* cubic Zn<sub>7</sub>Al (No. 225): PBEsol near-Fermi-level density of states (DOS, window half-width ≈ 0.2 eV) 0.277 states/eV per atom, Hill shear modulus 30.47 GPa, VRH Young's modulus 81.86 GPa, c<sub>11</sub> 151.6 GPa, c<sub>12</sub> 54.94 GPa, c<sub>44</sub> 22.17 GPa